Calculated properties

Calculations on Hf$_{2}$Pt$_{3}$ (I4/mmm) with DFT-r2SCAN yield a calculated band gap of 0.00 eV. Calculations on Ba2ScInO6 (Fm-3m) with DFT-HSE06 yield a calculated E$_{g}$ (one spin channel) of 6.82 eV. With DFT-r2SCAN, we obtain for La$_{2}$Ni$_{3}$AgGe$_{4}$ (P$\bar{4}$m2) an enthalpy of formation of -0.63 eV/atom. With r2SCAN+U shifted to the HSE06 gap, we obtain for UNb$_{3}$O$_{10}$ (Fddd) a n (E ∥ a, λ = 589 nm) of 2.29, a refractive index n$_{b}$ at 589 nm of 2.28 and a refractive index n$_{c}$ at 589 nm of 2.36. Calculations on BaGe(AsO$_{4}$)$_{2}$ (C2/m) with r2SCAN+SOC yield a spin-splitting energy ΔE (VB) of 0.00 meV, a valence-band spin-splitting constant of 0.00 eV Å, an energy separation of the spin-split conduction bands of 0.00 meV and a conduction-band spin-splitting coefficient α of 0.00 eV Å. Calculations on Hg$_{3}$NpSe$_{2}$Cl$_{6}$ (C2/m) with r2SCAN+rVV10 yield a conduction-band effective mass of 6.10 m_e. With DFT-r2SCAN, we obtain for Y$_{4}$NiAu$_{3}$ (Pmm2) an ε″ (interband, 0.5 eV) of 74, an ε″ (interband, 0.75 eV) of 58, an ε″ (interband, 1 eV) of 37, an ε″ (interband, 1.25 eV) of 27, an ε″ (interband, 1.5 eV) of 20 and an ε″ (interband, 2 eV) of 14. With DFT-r2SCAN, we obtain for LaPt$_{5}$Al$_{2}$ (Immm) a volume of 17.6 Å³ per atom. With DFT-r2SCAN, we obtain for YAgCdF$_{6}$ (P4$_{2}$nm) a volume of 16.4 Å³ per atom. Calculations on LaPaTe$_{4}$ (P2$_{1}$/m) with r2SCAN+rVV10 yield a magnetization M of 0.00 μB per atom. Calculations on C$_{34}$H$_{26}$ (P$\bar{1}$) with DFT-HSE06 yield a calculated minimum direct band gap of 2.57 eV and a calculated SOC-corrected band gap of 2.41 eV. With r2SCAN+U, we obtain for Ca$_{2}$MnO$_{3}$ (P$\bar{3}$m1) a K$_{0}$ of 129 GPa. Calculations on CaAg$_{2}$GeSe$_{4}$ (Pmn2$_{1}$) with r2SCAN+rVV10 yield an effective mass of electrons along the crystallographic c axis of 0.18 m_e, an effective electron mass in the b direction of 0.22 m_e and an electron effective mass along the a axis of 0.24 m_e. Calculations on W$_{3}$MoSe$_{8}$ (P$\bar{6}$m2) with r2SCAN+rVV10 yield a rigidity modulus of 37.2 GPa, a tensile modulus of 90.0 GPa, a Poisson ratio (ν) of 0.21, a mass per unit volume of 8.57 g/cm³, a hydrostatic bulk modulus of 39.0 GPa and a universal anisotropy of 4.4. With DFT-r2SCAN, we obtain for Fe$_{3}$Zn$_{13}$ (Amm2) a ⟨V$_{Bader}$⟩(Fe) of 12.7 Å3 and a ⟨V$_{Bader}$⟩(Zn) of 13.7 Å3. With r2SCAN shifted to the HSE06 gap, we obtain for LiCd2InS4 (Cm) a calculated absorption edge offset above E$_{g}$ of 0.09 eV, a direct absorption onset at α = 10 μm⁻¹ of 3.87 eV, a direct-transition absorption coefficient α(589 nm) of 0.00 per μm and a η$_{max}$ of an ideal 0.5 μm thick solar cell (direct transitions only) of 13.5 %.